Simulation summary

We ran PBEsol ΔSCF on r2SCAN+rVV10 geometries on a surface Hf atom (bonded to 5 O and F, and to N of the adsorbate; 3.3 Å below the adsorbate-free surface's top heavy atom) beside intact adsorbed HfCp(NMe2)3 on a-HfO2 (6.7 F/nm²) (coverage 0.84 per nm²) (remark: its lab check passed, but had no case like this; one small patch, and a learned potential made the glass; the surface is metastable, as it has a lower form; less sure for a transition metal in a compound) and found that its ΔE_B(Hf 4f7/2) relative to the substrate line is 0.31 eV.